First-principles data

With DFT-PBEsol, we obtain for the band of the Si-O stretch of O bonded to Hf and Si (mixed with the Hf-O stretch of O bonded to Hf and Si; one mode per cell) at the reacting site before the step O-HfCl3* + MeOH → O-HfCl2(OMe)* + HCl (earlier: HfCl4 binds at O-H and loses Cl as HCl) on α-cristobalite SiO2(101) with 4.9 single silanols per nm² (1.6 nm² cell) a mean length of the stretching bonds of 1.629 Å.
Calculations on the band of the rock of CH3 bonded to Si (the highest in wavenumber of 3 such; 2 modes per cell) at the reacting site after the step SiMe2(NMe2)2 → SiMe2(NMe2)* + NMe2* on adsorbate-free monoclinic HfO<sub>2</sub>(-111) (1.3 nm² supercell) with r2SCAN+rVV10 (remark: such values missed their lab check in r2SCAN+rVV10; the product may have lower forms) yield a harmonic wavenumber of the band's lowest mode of 822 cm-1 and a harmonic wavenumber of the band's highest mode of 838 cm-1.